Compound, Space group, System, Functional, Result
AuAl2, Fm-3m, "Mo migration by the vacancy mechanism, on Al's site, paired with a vacancy of Al", r2SCAN, Bader charge on Mo at the saddle point 0.60 e; magnetic moment of Mo at the transition state 2.55 μ_B; relaxation volume at the saddle point 2.2 Å^3; shortest Mo-Au interatomic distance at the saddle point 2.61 Å; shortest Mo-Al interatomic distance at the saddle point 2.83 Å
uncovered (110) face of molybdenum, -, "surface Mo atom (bonded to 10 Mo, and to F of the adsorbate; 0.2 Å above the adsorbate-free surface's top heavy atom; one of 3 alike) beside intact adsorbed TiF4, coverage 0.89 per nm²", r²SCAN on r²SCAN+rVV10 geometries, Bader atomic charge q(Mo) in the electronic ground state 0.28 e; Bader charge of Mo with the core hole (hole charge included) -0.15 e; range (max − min) of Mo 3d5/2 shifts over like atoms in the initial-state approximation 0.20 eV